Simulation summary

Q: What does r2SCAN+rVV10 give for NbOI3 (space group P-421m)?
A: The energy of formation is -1.21 eV/atom.

Task: estimate the DFT (r2SCAN) result for triclinic Si3O4Br2Cl2 (space group P1) (spin polarization neglected).
Answer: density 2.10 g/cm³ and cohesive energy 4.95 eV/atom

Q: What does DFT (r2SCAN) give for orthorhombic BaSrSbO3N (space group Imm2)?
A: The energy of formation is -1.95 eV/atom.

Task: estimate the r2SCAN+D4 result for orthorhombic (AsBr2Cl2)(BrCl2) (space group Cmm2).
Answer: density 2.82 g/cm³